Calculated properties

We ran r²SCAN+D3(BJ)-ATM on the point defect As_Si (site 2 of 2) in tetragonal CaSi3 (#139) (sublattice concentration 1/48) and found that its DOS within ~0.4 eV of EF is 0.309 states/eV per atom.
We ran DFT-PBEsol on rhombohedral Cu3Ni3Co (#160) and found that its cell parameter a is 2.472 Å, its unit-cell parameter c is 42.69 Å, its mass per unit volume is 9.384 g/cm^3, its average distance from each atom to its closest neighbor is 2.450 Å and its shortest interatomic distance is 2.422 Å.
We ran DFT-r2SCAN on B substituting for Be in BeZn3Se4 (I-42m) (1 in 4) and found that its cell parameter a is 5.573 Å, its unit-cell parameter c is 10.92 Å, its mean distance between the dopant and its 4 nearest neighbours is 2.132 Å and its volumetric strain based on volume per atom is -0.270 %.
When the (010) surface of BaPdIn (C2/m) (9.5 Å film) is calculated with DFT-r2SCAN, the workfunction is 3.08 eV.
We ran WC on the (100) surface of Zr6PdIn (I4/mmm) (8.8 Å film) and found that its workfunction is 3.19 eV.
When the (0001) face of rhombohedral Mo2VTi2 (#166) (13.5 Å slab) is calculated with GAM, the DOS within ~0.2 eV of EF is 1.294 states/eV per atom.
We ran DFT-HSE06 on the point defect Sb_Ru in orthorhombic RuB2 (with 25% antimony) and found that its DOS within ~0.4 eV of EF is 0.218 states/eV per atom.
When Mn6FeCo3Ge6 (P312) is calculated with MACE-MPA-0 (machine-learned potential), the bulk modulus is 111 GPa.
When rhombohedral Cu2Ir3 (#166) is calculated with DFT-PBEsol, the minimum optical phonon frequency ω_min at the Γ point (imaginary modes negative) is 49.96 cm-1.
When monoclinic Sn3Si3N8 (#5) is calculated with GW (G0W0 from r²SCAN), the theoretical widest band gap in the vicinity of the Fermi level is 2.817 eV and the theoretical energy separation between the highest filled and lowest empty states is 2.817 eV.
We ran DFT-PBEsol on the neutral point defect Rh_In in tetragonal In4Pd2Rh (#139) (cell size N_atoms = 28) and found that its DOS within ~0.4 eV of EF is 0.462 states/eV per atom.
We ran N12 on WC-type VN and found that its theoretical E_gap is 0.00 eV. Experiment gives VN (NaCl type, Fm-3m) a band gap of 0 eV (a metal, no gap).
We ran DFT-PBEsol on the (311) face of cubic Te (#221) (10.5 Å slab) and found that its DOS within ~0.2 eV of EF is 0.496 states/eV per atom.
We ran PET-OMAD-S (machine-learned potential) on the (001) face of marcasite-type RuN2 (5.3 Å slab) and found that its surface energy per unit area is 1.78 J m⁻².
When trigonal MoTaN2 (#164) is calculated with MACE-MPA-0 (machine-learned potential), the second-order elastic constant C44 is 141.9 GPa, the ν (Hill average) is 0.314, the longitudinal acoustic velocity (polycrystalline average) is 7.017 km s⁻¹, the vt (polycrystal) is 3.657 km s⁻¹ and the ΘD (elastic) is 555.9 K.
When monoclinic Al3Zn6AuAg2La12 (#12) is calculated with PET-OMAD-S (machine-learned potential) (remark: doubtful: this method may have relaxed the cell to another structure than the given one), the maximum zone-centre vibrational frequency of the computational cell is 219.3 cm-1 and the enthalpy of mixing ΔH_mix from the C2/m end members La4AgZn2Al and La4AuZn2Al is 0.224 meV atom⁻¹.
When triclinic Ta2Cu3O8 (#2) is calculated with DFT-HSE06 (remark: not the ground state), the ΘD (elastic) is 414.8 K.
When the (010) face of orthorhombic SnO (#19) (10.9 Å slab) is calculated with DFT-PBEsol, the E_vac − E_CBM is 3.80 eV. When SnO (P4/nmm) is measured, the electron affinity is 3.8 eV (printed film about 4 nm thick, UPS).
We ran DFT-PBEsol on orthorhombic Cu2GeSe2Te (#44) and found that its volume per atom is 22.7 Å^3/atom.
When the neutral point defect Pt_Se (next to 2 Pt and 1 Te) in a sheet of PtTeSe4 (cell size N_atoms = 36) is calculated with HSEsol (remark: doubtful), the E_vac − E_CBM is 4.58 eV.
We ran BEEF-vdW on the neutral point defect C_i in orthorhombic ZnCu14Au (#38) (cell size N_atoms = 48) and found that its DOS within ~0.4 eV of EF is 0.290 states/eV per atom.
When the neutral point defect C_i in cubic Cu7Rh (#225) (cell size N_atoms = 32) is calculated with LAK, the DOS within ~0.4 eV of EF is 0.341 states/eV per atom.
We ran DFT-r2SCAN on the (100) face of tetragonal SnCu3Pt4 (#139) (4.0 Å slab) and found that its average distance from each atom to its closest neighbor is 2.589 Å, its slab thickness d between the centres of the outermost atoms is 2.892 Å and its shortest interatomic distance is 2.557 Å.
When the (100) surface of Rh3Pt (I4/mmm) (5.7 Å film) is calculated with DFT-r2SCAN, the DOS within ~0.2 eV of EF is 1.593 states/eV per atom.